Calculated properties

Compound & Case & Method & Remark & Result \\
\hline
an isolated pair of neutral Sb and La atoms & lowest electronic state found, relative to the separate atoms & scalar-relativistic CCSD(T) & not checked against measurements & two-body interaction energy at 1.1 Å separation 217.4 eV; two-body interaction energy at 1.2 Å separation 149.5 eV; two-body interaction energy at 1.3 Å separation 104.6 eV; two-body interaction energy at 1.4 Å separation 73.44 eV; two-body interaction energy at 1.5 Å separation 51.45 eV; two-body interaction energy at 1.6 Å separation 35.62 eV \\
isolated neutral Pd–Ir atom pair & lowest electronic state found, relative to the separated-atom limit & scalar-relativistic ωB97M-V & not checked against measurements & two-body interaction energy at 0.9 Å separation 419.4 eV; two-body interaction energy at 1 Å separation 253.8 eV \\
isolated neutral H–Cr atom pair & lowest electronic state found, relative to the separated-atom limit & scalar-relativistic LDA & not checked against measurements & two-body interaction energy at 0.6 Å separation 36.43 eV; two-body interaction energy at 0.7 Å separation 21.03 eV; two-body interaction energy at 0.8 Å separation 12.11 eV; two-body interaction energy at 0.9 Å separation 6.576 eV; two-body interaction energy at 1 Å separation 3.013 eV; two-body interaction energy at 1.1 Å separation 0.693 eV \\
isolated neutral Se–Cd atom pair & lowest electronic state found, relative to the separated-atom limit & scalar-relativistic LDA & not checked against measurements & two-body interaction energy at 0.3 Å separation 9867.3 eV; two-body interaction energy at 0.35 Å separation 6645.5 eV; two-body interaction energy at 0.4 Å separation 4700.6 eV; two-body interaction energy at 0.45 Å separation 3328.1 eV; two-body interaction energy at 0.5 Å separation 2374.9 eV; two-body interaction energy at 0.6 Å separation 1312.4 eV \\
an isolated pair of neutral Ne and P atoms & lowest electronic state found, relative to the separate atoms & scalar-relativistic r2SCAN & not checked against measurements & two-body interaction energy at 1.4 Å separation 6.803 eV; two-body interaction energy at 1.5 Å separation 5.132 eV; two-body interaction energy at 1.6 Å separation 4.043 eV; two-body interaction energy at 1.8 Å separation 2.801 eV; two-body interaction energy at 2 Å separation 1.548 eV; two-body interaction energy at 2.2 Å separation 0.825 eV \\
isolated neutral Zr–I atom pair & lowest electronic state found, relative to the separated-atom limit & scalar-relativistic r2SCAN & not checked against measurements; r2SCAN's free Zr atom has a configuration that isn't the lowest in CCSD(T) & two-body interaction energy at 1.1 Å separation 178.6 eV; two-body interaction energy at 1.2 Å separation 122.9 eV; two-body interaction energy at 1.3 Å separation 84.89 eV; two-body interaction energy at 1.4 Å separation 58.46 eV; two-body interaction energy at 1.5 Å separation 39.74 eV; two-body interaction energy at 1.6 Å separation 26.47 eV \\
isolated neutral Li–Mg atom pair & lowest electronic state found, relative to the separated-atom limit & scalar-relativistic PBE0 & not checked against measurements & two-body interaction energy at 0.25 Å separation 587.3 eV; two-body interaction energy at 0.3 Å separation 413.0 eV; two-body interaction energy at 0.35 Å separation 308.8 eV; two-body interaction energy at 0.4 Å separation 238.7 eV; two-body interaction energy at 0.45 Å separation 184.9 eV; two-body interaction energy at 0.5 Å separation 142.8 eV \\
isolated neutral Na–Mo atom pair & lowest electronic state found, relative to the separated-atom limit & scalar-relativistic LDA & not checked against measurements & two-body interaction energy at 0.2 Å separation 8686.5 eV; two-body interaction energy at 0.25 Å separation 5374.4 eV; two-body interaction energy at 0.3 Å separation 3496.5 eV; two-body interaction energy at 0.35 Å separation 2390.5 eV; two-body interaction energy at 0.4 Å separation 1707.0 eV; two-body interaction energy at 0.45 Å separation 1255.2 eV \\